* TiN(111) with θ(O) = 1 at the next N sites and θ(H) = 1/3 on top of the O, inhibitor layer of 3-hexyne (bound by hexyne + H* → C6H11*), 1.62 nm² cell: RPBE//r2SCAN+rVV10 (remark: r2SCAN+rVV10 missed its lab check on layers' densities and losses) reaction energy per additional molecule on increasing the coverage from 0 to 0.6 nm⁻² -0.21 eV
* amorphous HfO₂ film surface with an areal OH density of 6.7/nm², inhibitor layer of CF3C2H4SH (bound by CF3C2H4SH + OH* → C3H4SF3* + H2O), 1.19 nm² cell: HSE06-D3(BJ)//r2SCAN+rVV10 (remark: r2SCAN+rVV10 missed its lab check on layers' densities and losses; one patch of a glass that a learned potential made) reaction energy per additional molecule on increasing the coverage from 0 to 0.8 nm⁻² -0.44 eV
* bare Ru(10-10), inhibitor layer of butanethiol (bound by BuSH → C4H9S* + ½ H2), 0.92 nm² cell: rev-vdW-DF2//r2SCAN+rVV10 (remark: r2SCAN+rVV10 missed its lab check on layers' densities and losses; its electronic state is in doubt) reaction energy per additional molecule on increasing the coverage from 0 to 1.1 nm⁻² -2.60 eV